DFT results

1. a-Ga-Zn-O (cation ratio Ga:Zn = 2:1), O atom (bonded to 2 Ga and 1 Zn; 2.20 Å from the defect) at interstitial H (charge -1; as a hydroxyl; nearest metals Ga at 2.4 Å, Zn at 2.7 Å, Ga at 2.7 Å, Ga at 3.0 Å and Zn at 3.1 Å): DFT (r2SCAN) (remark: such values missed their lab check; a learned potential made the glass; metals trap two of the electrons) ¹⁷O quadrupole coupling C_Q (eQV_zz/h) 5.03 MHz, electric field gradient asymmetry parameter 0.68
2. In-Ga-Zn oxide (amorphous, 1:2:1 metal atomic ratio), O atom (bonded to 2 Ga and 1 Zn; to 3 Ga and 1 Zn without the defect; 3.03 Å from the defect) at an O vacancy holding one H (charge +1; as H on metal; the missing O was bonded to 2 Ga and 1 Zn; nearest metals Ga at 1.6 Å, Zn at 2.6 Å, Ga at 2.7 Å, Ga at 2.9 Å and Ga at 3.1 Å): HSE06 on r2SCAN geometries (remark: such values missed their lab check; a learned potential made the glass) ¹⁷O quadrupole coupling C_Q (eQV_zz/h) 5.16 MHz
3. a-In-Ga-O (cation ratio In:Ga = 1:2), O atom (bonded to 3 Ga; 3.39 Å from the defect) at interstitial H (charge +1; as a hydroxyl; nearest metals Ga at 2.4 Å, Ga at 2.5 Å, In at 3.0 Å, Ga at 3.2 Å and Ga at 3.3 Å): DFT (r2SCAN) (remark: such values missed their lab check; a learned potential made the glass; includes a lasting rearrangement of the glass) ¹⁷O quadrupole coupling C_Q (eQV_zz/h) 4.66 MHz, electric field gradient asymmetry parameter 0.79
4. In-Ga-Zn oxide (amorphous, 2:3:1 metal atomic ratio), O atom (bonded to 3 Ga; 2.49 Å from the defect) at interstitial H (charge -1; as H on metal; nearest metals Ga at 1.7 Å, In at 2.2 Å, Ga at 2.8 Å, Zn at 2.9 Å and In at 3.0 Å): DFT (r2SCAN) (remark: such values missed their lab check; a learned potential made the glass; usually not the lowest form at this charge; includes a lasting rearrangement of the glass) ¹⁷O quadrupole coupling C_Q (eQV_zz/h) 5.19 MHz, electric field gradient asymmetry parameter 0.57
5. a-Ga-Zn-O (cation ratio Ga:Zn = 1:1), O atom (bonded to 1 Ga and 2 Zn; to 2 Ga and 2 Zn without the defect; 3.69 Å from the defect) at interstitial H (charge +1; as a hydroxyl; nearest metals Ga at 2.3 Å, Ga at 2.3 Å, Zn at 2.4 Å, Ga at 2.7 Å and Zn at 3.0 Å): DFT (r2SCAN) (remark: such values missed their lab check; a learned potential made the glass; includes a lasting rearrangement of the glass) ¹⁷O quadrupole coupling C_Q (eQV_zz/h) -4.17 MHz, electric field gradient asymmetry parameter 0.55
6. a-Ga-Zn-O (cation ratio Ga:Zn = 1:5), O atom (neighbours Ga at 1.81 Å (which has 4 O), Zn at 1.87 Å (4 O), Zn at 1.91 Å (4 O); 3.98 Å from the defect) at an O vacancy holding one H (charge +1; as H on metal; the missing O was bonded to 4 Zn; nearest metals Zn at 1.6 Å, Zn at 2.0 Å, Zn at 2.1 Å, Zn at 2.9 Å and Zn at 3.5 Å): LAK on r2SCAN geometries (remark: such values missed their lab check; a learned potential made the glass) ¹⁷O quadrupole coupling C_Q (eQV_zz/h) 3.60 MHz, electric field gradient asymmetry parameter 0.32
7. a-Ga-Zn-O (cation ratio Ga:Zn = 1:2), O atom (bonded to 4 Zn at 1.95 to 2.01 Å), defect-free, quenched sample 5: DFT (r2SCAN) (remark: such values missed their lab check; a learned potential made the glass) ¹⁷O quadrupole coupling C_Q (eQV_zz/h) 1.89 MHz, electric field gradient asymmetry parameter 0.70
8. In-Ga-Zn oxide (amorphous, 3:2:1 metal atomic ratio), O atom (bonded to 3 In and 1 Ga at 1.87 to 2.31 Å), defect-free, quenched sample 5: DFT (r2SCAN) (remark: such values missed their lab check; a learned potential made the glass; the sign means little, as η is near 1) ¹⁷O quadrupole coupling C_Q (eQV_zz/h) -1.92 MHz, electric field gradient asymmetry parameter 0.98
9. In-Ga-Zn oxide (amorphous, 2:1:2 metal atomic ratio), O atom (neighbours Ga at 1.89 Å (which has 4 O), Zn at 1.97 Å (4 O), Zn at 2.01 Å (4 O), In at 2.25 Å (6 O); 3.89 Å from the defect) at an O vacancy (charge +2; the missing O was bonded to 1 In, 1 Ga and 1 Zn; nearest metals Zn at 2.7 Å, Zn at 2.7 Å, Ga at 2.8 Å, In at 3.1 Å and Ga at 3.6 Å): HSE06 on r2SCAN geometries (remark: such values missed their lab check; a learned potential made the glass; includes a lasting rearrangement of the glass; the sign means little, as η is near 1) ¹⁷O quadrupole coupling C_Q (eQV_zz/h) -1.79 MHz, electric field gradient asymmetry parameter 0.91
10. In-Ga-Zn oxide (amorphous, 1:4:1 metal atomic ratio), O atom (bonded to 1 In, 2 Ga and 1 Zn; 2.57 Å from the defect) at an O vacancy holding one H (charge -1; as H on metal; the missing O was bonded to 2 Ga; nearest metals Ga at 1.9 Å, Ga at 2.3 Å, Zn at 2.6 Å, Ga at 2.9 Å and Zn at 3.0 Å): DFT (r2SCAN) (remark: such values missed their lab check; a learned potential made the glass; metals trap two of the electrons, and in HSE06 such forms are almost never as stable as charge +1) ¹⁷O quadrupole coupling C_Q (eQV_zz/h) -2.93 MHz, electric field gradient asymmetry parameter 0.18
11. a-Ga-Zn-O (cation ratio Ga:Zn = 5:1), O atom (bonded to 2 Ga and 1 Zn at 1.83 to 2.11 Å), defect-free, quenched sample 3: DFT (r2SCAN) (remark: such values missed their lab check; a learned potential made the glass) ¹⁷O quadrupole coupling C_Q (eQV_zz/h) 4.68 MHz, electric field gradient asymmetry parameter 0.86
12. a-In-Zn-O (cation ratio In:Zn = 5:1), O atom (neighbours Zn at 1.97 Å (which has 4 O), In at 2.12 Å (6 O), In at 2.21 Å (6 O), In at 2.29 Å (3 O); 3.16 Å from the defect) at an O vacancy (charge 0; the missing O was bonded to 3 In; nearest metals In at 1.6 Å, In at 1.9 Å, In at 2.1 Å, In at 3.6 Å and In at 3.6 Å): DFT (r2SCAN) (remark: such values missed their lab check; a learned potential made the glass; the sign means little, as η is near 1) ¹⁷O quadrupole coupling C_Q (eQV_zz/h) 2.02 MHz, electric field gradient asymmetry parameter 0.98
13. In2O3 (amorphous), O atom (bonded to 4 In at 2.16 to 2.22 Å), defect-free, quenched sample 6: HSE06 on r2SCAN geometries (remark: such values missed their lab check; a learned potential made the glass) ¹⁷O quadrupole coupling C_Q (eQV_zz/h) 1.90 MHz
14. Ga2O3 (amorphous), O atom (bonded to 3 Ga; 3.75 Å from the defect) at interstitial H (charge -1; as H on metal; nearest metals Ga at 1.5 Å, Ga at 2.4 Å, Ga at 3.1 Å, Ga at 3.2 Å and Ga at 3.3 Å): LAK on r2SCAN geometries (remark: such values missed their lab check; a learned potential made the glass; usually not the lowest form at this charge) ¹⁷O quadrupole coupling C_Q (eQV_zz/h) 4.93 MHz
15. a-In-Ga-O (cation ratio In:Ga = 1:5), O atom (bonded to 2 In and 1 Ga; 3.02 Å from the defect) at an O vacancy holding one H (charge +1; as H on metal; the missing O was bonded to 3 Ga; nearest metals Ga at 1.7 Å, Ga at 2.1 Å, Ga at 2.2 Å, Ga at 3.4 Å and Ga at 3.6 Å): LAK on r2SCAN geometries (remark: such values missed their lab check; a learned potential made the glass; the structure isn't a minimum in HSE06; the sign means little, as η is near 1) ¹⁷O quadrupole coupling C_Q (eQV_zz/h) 4.37 MHz
16. amorphous In-Ga oxide (In:Ga = 2:1), O atom (bonded to 2 In and 1 Ga; 2.97 Å from the defect) at interstitial H (charge -1; as a hydroxyl; nearest metals In at 2.6 Å, In at 2.8 Å, In at 2.8 Å, In at 2.8 Å and Ga at 2.8 Å): LAK on r2SCAN geometries (remark: such values missed their lab check; a learned potential made the glass; metals trap two of the electrons, and in HSE06 such forms are almost never as stable as charge +1; includes a lasting rearrangement of the glass; the sign means little, as η is near 1) ¹⁷O quadrupole coupling C_Q (eQV_zz/h) 3.18 MHz